Task: estimate the PBE0-D3(BJ) result for the gas-phase reaction SiH2Br2 + HF → SiH2FBr + HBr.
Answer: magnitude of the transition state's imaginary frequency 215 cm-1, F-H distance in the transition state (breaking bond) 1.015 Å, Si-Br distance in the transition state (breaking bond) 2.523 Å, Br-H distance in the transition state (forming bond) 1.883 Å and Si-F distance in the transition state (forming bond) 1.944 Å

Q: What does ωB97M-V give for the gas-phase reaction BiH2Cl → BiH + HCl?
A: The magnitude of the transition state's imaginary frequency is 883 cm-1, the Bi-H distance in the transition state (breaking bond) is 2.008 Å, the Bi-Cl distance in the transition state (breaking bond) is 2.725 Å and the Cl-H distance in the transition state (forming bond) is 1.507 Å.

Task: estimate the PBE0-D3(BJ) result for the gas-phase reaction Al(CH3CH(CH2)CH3)2(CH2CHCH2) → Al(CH3CH(CH2)CH3)(CH2CHCH2)(CH3) + CH3CHCH2 (remark: a bond opens before this saddle, over an unknown barrier).
Answer: magnitude of the transition state's imaginary frequency 454 cm-1, C-C distance in the transition state (breaking bond) 2.12 Å, Al-C distance in the transition state (breaking bond) 2.011 Å and Al-C distance in the transition state (forming bond) 2.146 Å

Q: What does PBE0-D3(BJ) give for the gas-phase reaction Mg(OEt)2 + NH3 → Mg(NH2)(OEt) + EtOH?
A: The magnitude of the transition state's imaginary frequency is 284 cm-1, the N-H distance in the transition state (breaking bond) is 1.519 Å, the Mg-O distance in the transition state (breaking bond) is 1.977 Å, the O-H distance in the transition state (forming bond) is 1.079 Å and the Mg-N distance in the transition state (forming bond) is 2.010 Å.

Q: What does PBE0-D3(BJ) give for the gas-phase reaction CrO2(NMe2)2 → CrO2H(NMe2) + MeN=CH2?
A: The magnitude of the transition state's imaginary frequency is 266 cm-1, the C-H distance in the transition state (breaking bond) is 1.727 Å, the Cr-N distance in the transition state (breaking bond) is 2.239 Å and the Cr-H distance in the transition state (forming bond) is 1.615 Å.

Q: What does PBE0-D3(BJ) give for the gas-phase reaction Ti(OMe)3(OiPr) → Ti(OH)(OMe)3 + propene?
A: The magnitude of the transition state's imaginary frequency is 1406 cm-1, the C-H distance in the transition state (breaking bond) is 1.248 Å, the O-C distance in the transition state (breaking bond) is 2.182 Å and the O-H distance in the transition state (forming bond) is 1.461 Å.

Q: What does PBE0-D3(BJ) give for the gas-phase reaction BiH2(NHtBu) → BiH + tBuNH2?
A: The magnitude of the transition state's imaginary frequency is 1441 cm-1, the Bi-H distance in the transition state (breaking bond) is 1.875 Å, the Bi-N distance in the transition state (breaking bond) is 2.294 Å and the N-H distance in the transition state (forming bond) is 1.511 Å.

Q: What does PBE0-D3(BJ) give for the gas-phase reaction Nb(NtBu)(NEt2)3 + H2 → Nb(NtBu)H(NEt2)2 + HNEt2?
A: The magnitude of the transition state's imaginary frequency is 1145 cm-1, the H-H distance in the transition state (breaking bond) is 0.988 Å, the Nb-N distance in the transition state (breaking bond) is 2.173 Å, the N-H distance in the transition state (forming bond) is 1.380 Å and the Nb-H distance in the transition state (forming bond) is 2.077 Å.

Q: What does PBE0-D3(BJ) give for the gas-phase reaction ZrCl3(OEt) → ZrHCl3 + MeCHO?
A: The magnitude of the transition state's imaginary frequency is 104 cm-1, the C-H distance in the transition state (breaking bond) is 2.359 Å, the Zr-O distance in the transition state (breaking bond) is 2.246 Å and the Zr-H distance in the transition state (forming bond) is 1.864 Å.

Q: What does PBE0-D3(BJ) give for the gas-phase reaction SiH3(NMe2) + HF → SiH2F(NMe2) + H2?
A: The magnitude of the transition state's imaginary frequency is 997 cm-1, the F-H distance in the transition state (breaking bond) is 1.223 Å, the Si-H distance in the transition state (breaking bond) is 1.734 Å, the H-H distance in the transition state (forming bond) is 0.956 Å and the Si-F distance in the transition state (forming bond) is 1.987 Å.

Task: estimate the ωB97M-V result for the gas-phase reaction ZrEt4 → ZrHEt3 + C2H4.
Answer: magnitude of the transition state's imaginary frequency 111 cm-1, C-H distance in the transition state (breaking bond) 2.031 Å, Zr-C distance in the transition state (breaking bond) 2.560 Å and Zr-H distance in the transition state (forming bond) 1.890 Å

Task: estimate the PBE0-D3(BJ) result for the gas-phase reaction InH2Ph → InH + C6H6.
Answer: magnitude of the transition state's imaginary frequency 1230 cm-1, In-H distance in the transition state (breaking bond) 1.704 Å, In-C distance in the transition state (breaking bond) 2.416 Å and C-H distance in the transition state (forming bond) 1.773 Å

Task: estimate the PBE0-D3(BJ) result for the gas-phase reaction SbH2(iBu) → SbH + isobutane.
Answer: magnitude of the transition state's imaginary frequency 1177 cm-1, Sb-H distance in the transition state (breaking bond) 1.764 Å, Sb-C distance in the transition state (breaking bond) 2.449 Å and C-H distance in the transition state (forming bond) 1.484 Å

Q: What does PBE0-D3(BJ) give for the gas-phase reaction Ti(nPr)(OMe)3 → TiH(OMe)3 + propene?
A: The magnitude of the transition state's imaginary frequency is 314 cm-1, the C-H distance in the transition state (breaking bond) is 1.785 Å, the Ti-C distance in the transition state (breaking bond) is 2.403 Å and the Ti-H distance in the transition state (forming bond) is 1.732 Å.

Q: What does PBE0-D3(BJ) give for the gas-phase reaction Si(vinyl)(OMe)3 → SiH(OMe)3 + C2H2?
A: The magnitude of the transition state's imaginary frequency is 717 cm-1, the C-H distance in the transition state (breaking bond) is 1.629 Å, the Si-C distance in the transition state (breaking bond) is 2.190 Å and the Si-H distance in the transition state (forming bond) is 1.564 Å.

Task: estimate the PBE0-D3(BJ) result for the gas-phase reaction ZnH(vinyl) → Zn + C2H4.
Answer: magnitude of the transition state's imaginary frequency 1110 cm-1, Zn-H distance in the transition state (breaking bond) 1.762 Å, Zn-C distance in the transition state (breaking bond) 1.970 Å and C-H distance in the transition state (forming bond) 1.853 Å

Q: What does ωB97M-V give for the gas-phase reaction Ti(vinyl)Cl3 → TiHCl3 + C2H2?
A: The magnitude of the transition state's imaginary frequency is 110 cm-1, the C-H distance in the transition state (breaking bond) is 2.014 Å, the Ti-C distance in the transition state (breaking bond) is 2.427 Å and the Ti-H distance in the transition state (forming bond) is 1.655 Å.

Q: What does PBE0-D3(BJ) give for the gas-phase reaction Hf(NHMe)(OMe)3 → HfH(OMe)3 + HN=CH2?
A: The magnitude of the transition state's imaginary frequency is 121 cm-1, the C-H distance in the transition state (breaking bond) is 2.032 Å, the Hf-N distance in the transition state (breaking bond) is 2.407 Å and the Hf-H distance in the transition state (forming bond) is 1.912 Å.

Q: What does PBE0-D3(BJ) give for the gas-phase reaction Sc(OiPr)3 → ScH(OiPr)2 + Me2CO?
A: The magnitude of the transition state's imaginary frequency is 79 cm-1, the C-H distance in the transition state (breaking bond) is 2.584 Å, the Sc-O distance in the transition state (breaking bond) is 2.152 Å and the Sc-H distance in the transition state (forming bond) is 1.891 Å.

Task: estimate the PBE0-D3(BJ) result for the gas-phase reaction SiF3(O2CH) → SiHF3 + CO2.
Answer: magnitude of the transition state's imaginary frequency 509 cm-1, C-H distance in the transition state (breaking bond) 1.469 Å, Si-O distance in the transition state (breaking bond) 1.923 Å and Si-H distance in the transition state (forming bond) 1.625 Å

Task: estimate the PBE0-D3(BJ) result for the gas-phase reaction SnH3(tBu) → SnH2 + isobutane.
Answer: magnitude of the transition state's imaginary frequency 935 cm-1, Sn-H distance in the transition state (breaking bond) 1.691 Å, Sn-C distance in the transition state (breaking bond) 2.620 Å and C-H distance in the transition state (forming bond) 1.888 Å

Q: What does PBE0-D3(BJ) give for the gas-phase reaction Mo(OiPr)6 → Mo(OH)(OiPr)5 + propene?
A: The magnitude of the transition state's imaginary frequency is 935 cm-1, the C-H distance in the transition state (breaking bond) is 1.215 Å, the O-C distance in the transition state (breaking bond) is 2.304 Å and the O-H distance in the transition state (forming bond) is 1.569 Å.

Task: estimate the PBE0-D3(BJ) result for the gas-phase reaction TiCp2Me2 + H2O → TiCpMe2(OH) + CpH.
Answer: magnitude of the transition state's imaginary frequency 1090 cm-1, O-H distance in the transition state (breaking bond) 1.290 Å, Ti-C distance in the transition state (breaking bond) 3.723 Å, C-H distance in the transition state (forming bond) 1.344 Å and Ti-O distance in the transition state (forming bond) 1.959 Å

Q: What does PBE0-D3(BJ) give for the gas-phase reaction Nb(NtBu)(OiPr)3 → Nb(NtBu)H(OiPr)2 + Me2CO?
A: The magnitude of the transition state's imaginary frequency is 87 cm-1, the C-H distance in the transition state (breaking bond) is 2.247 Å, the Nb-O distance in the transition state (breaking bond) is 2.356 Å and the Nb-H distance in the transition state (forming bond) is 1.844 Å.